First-principles data

Q: What does r²SCAN give for La6Zn5Bi (Cmmm, #65)?
A: The plasma frequency is 2.27 eV, the rms Fermi velocity is 2.87 ×10⁵ m/s, the resistivity times mean free path is 32.1 ×10⁻¹⁶ Ω m², the lowest plasma frequency is 2.22 eV, the highest plasma frequency is 2.33 eV and the resistivity times mean free path along best axis is 27.3 ×10⁻¹⁶ Ω m².

Q: What does r²SCAN give for YSnS (P4/nmm, #129)?
A: The plasma frequency is 5.33 eV, the rms Fermi velocity is 8.44 ×10⁵ m/s, the resistivity times mean free path is 17.8 ×10⁻¹⁶ Ω m², the lowest plasma frequency is 1.87 eV, the highest plasma frequency is 6.39 eV and the resistivity times mean free path along best axis is 13.0 ×10⁻¹⁶ Ω m².

Task: estimate the r²SCAN result for Sr2Pt4ZnIn3 (P-4m2, #115).
Answer: plasma frequency 4.65 eV, rms Fermi velocity 6.69 ×10⁵ m/s, resistivity times mean free path 15.9 ×10⁻¹⁶ Ω m², lowest plasma frequency 3.31 eV, highest plasma frequency 5.20 eV and resistivity times mean free path along best axis 12.7 ×10⁻¹⁶ Ω m²

Task: estimate the r²SCAN result for La10Ge3Sb3 (P-62m, #189).
Answer: plasma frequency 2.12 eV, rms Fermi velocity 2.79 ×10⁵ m/s, resistivity times mean free path 36.6 ×10⁻¹⁶ Ω m², lowest plasma frequency 1.87 eV, highest plasma frequency 2.54 eV and resistivity times mean free path along best axis 29.1 ×10⁻¹⁶ Ω m²

Task: estimate the r²SCAN result for Ti6Sn2N (Fm-3m, #225).
Answer: plasma frequency 1.93 eV, rms Fermi velocity 2.29 ×10⁵ m/s and resistivity times mean free path 32.7 ×10⁻¹⁶ Ω m²

Task: estimate the r²SCAN+U result for Rb3Mn4F12 (Im-3m).
Answer: plasma frequency 1.80 eV, rms Fermi velocity 3.44 ×10⁵ m/s, resistivity times mean free path 52.9 ×10⁻¹⁶ Ω m² and spin polarisation of current 100 %

Q: What does r²SCAN give for CoRh5 (Pmmm, #47)?
A: The plasma frequency is 5.27 eV, the rms Fermi velocity is 3.30 ×10⁵ m/s, the resistivity times mean free path is 6.57 ×10⁻¹⁶ Ω m², the lowest plasma frequency is 4.14 eV, the highest plasma frequency is 6.71 eV and the resistivity times mean free path along best axis is 4.47 ×10⁻¹⁶ Ω m².

Task: estimate the r²SCAN result for EuFe2B6 (Immm, #71).
Answer: plasma frequency 1.94 eV, rms Fermi velocity 2.38 ×10⁵ m/s, resistivity times mean free path 34.1 ×10⁻¹⁶ Ω m², lowest plasma frequency 1.75 eV, highest plasma frequency 2.07 eV and resistivity times mean free path along best axis 32.3 ×10⁻¹⁶ Ω m²

Q: What does r²SCAN give for Pt3AuB (C2/m, #12)?
A: The plasma frequency is 5.91 eV, the rms Fermi velocity is 8.04 ×10⁵ m/s, the resistivity times mean free path is 12.0 ×10⁻¹⁶ Ω m², the lowest plasma frequency is 5.28 eV, the highest plasma frequency is 6.29 eV and the resistivity times mean free path along best axis is 10.5 ×10⁻¹⁶ Ω m².

Task: estimate the r²SCAN result for Y6Rh2N (P21/c, #14).
Answer: plasma frequency 1.88 eV, rms Fermi velocity 2.00 ×10⁵ m/s, resistivity times mean free path 30.3 ×10⁻¹⁶ Ω m², lowest plasma frequency 1.67 eV, highest plasma frequency 2.00 eV and resistivity times mean free path along best axis 28.6 ×10⁻¹⁶ Ω m²

Task: estimate the r²SCAN result for Sr2GaSi3 (Fmmm, #69).
Answer: plasma frequency 4.21 eV, rms Fermi velocity 6.05 ×10⁵ m/s, resistivity times mean free path 17.7 ×10⁻¹⁶ Ω m², lowest plasma frequency 2.85 eV, highest plasma frequency 4.75 eV and resistivity times mean free path along best axis 14.3 ×10⁻¹⁶ Ω m²

Task: estimate the r²SCAN result for Sc4RuAl3 (P4/mmm, #123).
Answer: plasma frequency 3.05 eV, rms Fermi velocity 4.39 ×10⁵ m/s, resistivity times mean free path 26.8 ×10⁻¹⁶ Ω m², lowest plasma frequency 2.90 eV, highest plasma frequency 3.12 eV and resistivity times mean free path along best axis 26.1 ×10⁻¹⁶ Ω m²

Q: What does r²SCAN give for ScMgCu (P-62m, #189)?
A: The plasma frequency is 4.02 eV, the rms Fermi velocity is 3.76 ×10⁵ m/s, the resistivity times mean free path is 12.6 ×10⁻¹⁶ Ω m², the lowest plasma frequency is 3.53 eV, the highest plasma frequency is 4.87 eV and the resistivity times mean free path along best axis is 7.99 ×10⁻¹⁶ Ω m².

Q: What does r²SCAN give for KLi4Pd3F12 (Im-3)?
A: The plasma frequency is 0.45 eV, the rms Fermi velocity is 0.35 ×10⁵ m/s, the resistivity times mean free path is 109 ×10⁻¹⁶ Ω m² and the spin polarisation of current is -100 %.

Task: estimate the r²SCAN result for MgTaMn4 (F-43m, #216).
Answer: plasma frequency 2.36 eV, rms Fermi velocity 2.50 ×10⁵ m/s and resistivity times mean free path 23.5 ×10⁻¹⁶ Ω m²

Q: What does r²SCAN give for Sc6TeSe5 (C2/m, #12)?
A: The plasma frequency is 3.45 eV, the rms Fermi velocity is 4.07 ×10⁵ m/s, the resistivity times mean free path is 18.1 ×10⁻¹⁶ Ω m², the lowest plasma frequency is 2.66 eV, the highest plasma frequency is 3.80 eV and the resistivity times mean free path along best axis is 15.2 ×10⁻¹⁶ Ω m².

Q: What does r²SCAN give for Y4Al2S (C2/m, #12)?
A: The plasma frequency is 2.30 eV, the rms Fermi velocity is 2.91 ×10⁵ m/s, the resistivity times mean free path is 29.7 ×10⁻¹⁶ Ω m², the lowest plasma frequency is 1.15 eV, the highest plasma frequency is 3.41 eV and the resistivity times mean free path along best axis is 14.5 ×10⁻¹⁶ Ω m².

Task: estimate the r²SCAN result for Ca4MgIr (C2/c).
Answer: plasma frequency 2.98 eV, rms Fermi velocity 4.17 ×10⁵ m/s, resistivity times mean free path 24.8 ×10⁻¹⁶ Ω m², lowest plasma frequency 2.84 eV, highest plasma frequency 3.19 eV and resistivity times mean free path along best axis 21.4 ×10⁻¹⁶ Ω m²

Task: estimate the r²SCAN result for MnPd5Zn2 (I4/mmm).
Answer: plasma frequency 3.78 eV, rms Fermi velocity 6.51 ×10⁵ m/s, resistivity times mean free path 25.2 ×10⁻¹⁶ Ω m², lowest plasma frequency 3.29 eV, highest plasma frequency 4.01 eV and resistivity times mean free path along best axis 22.6 ×10⁻¹⁶ Ω m²

Task: estimate the r²SCAN+rVV10 result for 1T-Nb2CS2.
Answer: plasma frequency 3.88 eV, rms Fermi velocity 5.69 ×10⁵ m/s, resistivity times mean free path 19.7 ×10⁻¹⁶ Ω m², lowest plasma frequency 1.13 eV, highest plasma frequency 4.69 eV and resistivity times mean free path along best axis 13.6 ×10⁻¹⁶ Ω m²

Q: What does r²SCAN give for Li4CuZnGa2 (P-4m2, #115)?
A: The plasma frequency is 7.28 eV, the rms Fermi velocity is 10.2 ×10⁵ m/s, the resistivity times mean free path is 9.73 ×10⁻¹⁶ Ω m², the lowest plasma frequency is 6.95 eV, the highest plasma frequency is 7.45 eV and the resistivity times mean free path along best axis is 9.28 ×10⁻¹⁶ Ω m².

Q: What does r²SCAN give for Y4RuIn2 (C2/m, #12)?
A: The plasma frequency is 2.76 eV, the rms Fermi velocity is 3.17 ×10⁵ m/s, the resistivity times mean free path is 21.9 ×10⁻¹⁶ Ω m², the lowest plasma frequency is 2.52 eV, the highest plasma frequency is 3.04 eV and the resistivity times mean free path along best axis is 18.9 ×10⁻¹⁶ Ω m².

Task: estimate the r²SCAN+rVV10 result for Y6Sn2TeSe3 (C2/m).
Answer: plasma frequency 3.41 eV, rms Fermi velocity 6.22 ×10⁵ m/s, resistivity times mean free path 27.2 ×10⁻¹⁶ Ω m², lowest plasma frequency 3.09 eV, highest plasma frequency 3.58 eV and resistivity times mean free path along best axis 24.2 ×10⁻¹⁶ Ω m²

Task: estimate the r²SCAN result for CaMnFeSi2 (I-4m2, #119).
Answer: plasma frequency 2.17 eV, rms Fermi velocity 2.60 ×10⁵ m/s, resistivity times mean free path 28.3 ×10⁻¹⁶ Ω m², lowest plasma frequency 1.88 eV, highest plasma frequency 2.30 eV and resistivity times mean free path along best axis 25.2 ×10⁻¹⁶ Ω m²

Q: What does r²SCAN give for Ti2Rh3Ge (Cmmm)?
A: The plasma frequency is 4.17 eV, the rms Fermi velocity is 3.44 ×10⁵ m/s, the resistivity times mean free path is 10.9 ×10⁻¹⁶ Ω m², the lowest plasma frequency is 2.42 eV, the highest plasma frequency is 6.13 eV and the resistivity times mean free path along best axis is 5.84 ×10⁻¹⁶ Ω m².

Task: estimate the r²SCAN result for YAuGa (C2/m, #12).
Answer: plasma frequency 4.24 eV, rms Fermi velocity 6.55 ×10⁵ m/s, resistivity times mean free path 19.0 ×10⁻¹⁶ Ω m², lowest plasma frequency 3.74 eV, highest plasma frequency 4.58 eV and resistivity times mean free path along best axis 16.9 ×10⁻¹⁶ Ω m²

Task: estimate the r²SCAN result for Ir2MnAl (P4/mmm, #123).
Answer: plasma frequency 4.34 eV, rms Fermi velocity 4.83 ×10⁵ m/s, resistivity times mean free path 13.8 ×10⁻¹⁶ Ω m², lowest plasma frequency 4.06 eV, highest plasma frequency 4.47 eV and resistivity times mean free path along best axis 13.4 ×10⁻¹⁶ Ω m²

Q: What does r²SCAN give for Y3Ir4Sn4 (Immm, #71)?
A: The plasma frequency is 3.23 eV, the rms Fermi velocity is 4.12 ×10⁵ m/s, the resistivity times mean free path is 21.3 ×10⁻¹⁶ Ω m², the lowest plasma frequency is 2.27 eV, the highest plasma frequency is 4.30 eV and the resistivity times mean free path along best axis is 12.2 ×10⁻¹⁶ Ω m².

Q: What does r²SCAN+rVV10 give for K6HgO2 (P-31m, #162)?
A: The plasma frequency is 1.28 eV, the rms Fermi velocity is 2.69 ×10⁵ m/s, the resistivity times mean free path is 85.2 ×10⁻¹⁶ Ω m², the lowest plasma frequency is 1.18 eV, the highest plasma frequency is 1.33 eV and the resistivity times mean free path along best axis is 79.4 ×10⁻¹⁶ Ω m².

Task: estimate the r²SCAN result for CuAu8Ge2 (C2/m).
Answer: plasma frequency 5.48 eV, rms Fermi velocity 8.18 ×10⁵ m/s, resistivity times mean free path 14.1 ×10⁻¹⁶ Ω m², lowest plasma frequency 5.14 eV, highest plasma frequency 5.66 eV and resistivity times mean free path along best axis 13.4 ×10⁻¹⁶ Ω m²

Q: What does r²SCAN give for Y2NiAs (Amm2, #38)?
A: The plasma frequency is 2.95 eV, the rms Fermi velocity is 3.71 ×10⁵ m/s, the resistivity times mean free path is 22.2 ×10⁻¹⁶ Ω m², the lowest plasma frequency is 2.16 eV, the highest plasma frequency is 3.86 eV and the resistivity times mean free path along best axis is 14.3 ×10⁻¹⁶ Ω m².

Q: What does r²SCAN give for Mg2Ag5Ga4 (Immm, #71)?
A: The plasma frequency is 5.69 eV, the rms Fermi velocity is 9.21 ×10⁵ m/s, the resistivity times mean free path is 14.8 ×10⁻¹⁶ Ω m², the lowest plasma frequency is 4.88 eV, the highest plasma frequency is 6.08 eV and the resistivity times mean free path along best axis is 13.1 ×10⁻¹⁶ Ω m².